Q: What does HSE06@PBE give for a two-dimensional crystal of SnSSe (space group P-3m1) (2 layers) (remark: doubtful)?
A: The ionization energy is 6.82 eV.

Task: estimate the LDA result for a neutral Co-on-Cu antisite in CuCo2S4 (space group I41/amd) (28-atom cell).
Answer: density of electronic states g(E) within roughly 0.4 eV on either side of the Fermi level 0.553 states/eV per atom

Q: What does PBE give for YLuV2O8 (space group I-4)?
A: The density ρ is 5.803 g/cm^3, the avg. NN distance r_NN is 1.839 Å, the unit-cell parameter a is 5.030 Å, the c-axis length is 11.17 Å, the average distance between Lu and its 8 nearest neighbours is 2.336 Å and the average distance between Y and its 8 nearest neighbours is 2.373 Å.

Q: What does PBE give for a neutral vacancy on the tin sublattice (VSn) in SnS2 (space group I-42d) (30-atom cell, Sn-rich)?
A: The E_f is 2.25 eV.

Task: estimate the LDA result for a neutral H interstitial in Cu (space group Fm-3m) (27-atom cell).
Answer: density of electronic states g(E) within roughly 0.4 eV on either side of the Fermi level 0.285 states/eV per atom

Task: estimate the r2SCAN+D3(BJ) result for Sn4SSe7 (space group Pm).
Answer: unit-cell parameter a 6.593 Å, unit-cell parameter b 3.809 Å and c-axis length 12.37 Å

Q: What does MACE-MPA-0 (machine-learned potential) give for CuAu-ordered Al0.5Ga0.5As (space group P-4m2)?
A: The highest phonon frequency at q = 0 for the cell used in the calculation is 331.1 1/cm and the E_mix (ref. GaAs and AlAs, both F-43m) is -2.030 meV atom⁻¹.

Q: What does r2SCAN give for Ga3As2P (space group I-4m2)?
A: The average volume per atom is 21.9 Å3/atom.

Task: estimate the PBE result for CoFe (space group R-3m).
Answer: unit-cell parameter a 2.534 Å and c-axis length 12.23 Å

Q: What does LDA give for a boron-on-carbon substitution (BC) (4-fold site) in SnSi2C3 (space group Imm2) (1 in 15) (remark: doubtful: it includes the strain energy of another functional's geometry)?
A: The substitutional energy is 1.24 eV.

Q: What does HSE06 give for a chalcopyrite CuAlTe2(110) slab (8.5 Å film)?
A: The calculated lowest direct bandgap is 2.003 eV.
Measurements on bulk CuAlTe2 (I-42d) find a band gap of 2.06 eV.

Task: estimate the HSE06 result for a two-dimensional crystal of SnSb2Te4 (space group R-3m) (2 layers).
Answer: conduction band minimum below the vacuum level 4.30 eV

Q: What does revPBE give for the (010) surface of Sb4Se3Te3 (space group C2/m) (4.2 Å film)?
A: The calculated lowest direct bandgap is 1.635 eV.

Task: estimate the PBE result for a neutral vacancy on the iodine sublattice (VI) in NaLaBiI (space group P4/mmm) (32-atom cell).
Answer: average outward breathing displacement of the defect's nearest neighbours 0.077 Å and largest host-atom relaxation distance 0.112 Å

Q: What does PBE give for ordered Ge0.5Sn2.5N4 (space group Pm)?
A: The average distance between Sn and its 4 nearest neighbours is 2.055 Å.

Q: What does PBE give for CaMgRh4O8 (space group F-43m)?
A: The enthalpy of formation is -1.34 eV per atom.

Task: estimate the PBE+D3(BJ) result for a sheet of TiMoSe4 (space group Pmma) (4 layers).
Answer: density of electronic states g(E) within roughly 0.2 eV on either side of the Fermi level 0.569 states/eV per atom

Task: estimate the rSCAN result for an ordered Sc0.5Al0.5N(11-20) slab (space group R3m) (11.5 Å film).
Answer: conduction band minimum below the vacuum level 2.06 eV

Task: estimate the PBE result for ordered Cd0.2Hg0.8Se0.8Te0.2 (space group Imm2).
Answer: average volume per atom 31.7 Å3/atom

Q: What does r2SCAN give for a neutral vacancy on the gallium sublattice (VGa) in ordered In0.5Ga0.5Te (space group P4/mmm) (32-atom cell)?
A: The average outward breathing displacement of the defect's nearest neighbours is 0.080 Å and the largest host-atom relaxation distance is 0.086 Å.

Task: estimate the PBEsol result for ordered In0.75Ga0.25P0.25Sb0.5As0.25 (space group Pmm2).
Answer: enthalpy of formation -0.11 eV per atom

Q: What does RPBE give for an antimony-on-lead substitution (SbPb) in Pb2ScTaO6 (space group Amm2) (1 in 6)?
A: The calculated maximum gap around the Fermi energy is 2.493 eV and the calculated energy gap between occupied and unoccupied states is 0.000 eV.

Task: estimate the PBEsol result for a rutile WO2(100) slab (space group P42/mnm) (12.5 Å film) (remark: doubtful: it includes the strain energy of another functional's geometry).
Answer: surface energy γ 1.75 J/m²

Task: estimate the PBEsol result for a germanium-on-silicon substitution (GeSi) (next to 2 Co, 2 Ni and 6 Si) in CoNi3Si8 (space group Cmmm) (1 in 16).
Answer: density of electronic states g(E) within roughly 0.4 eV on either side of the Fermi level 0.222 states/eV per atom